## a parallel bilayer of InSe in AbbA BccB stacking, at -2% biaxial strain, sites lettered from the bottom, anions in capitals
rev-vdW-DF2 results
remark: not checked against measurements; sensitive to the choice of valence shells
distance from the top atomic plane of the lower layer to the bottom atomic plane of the upper layer: 3.053 angstrom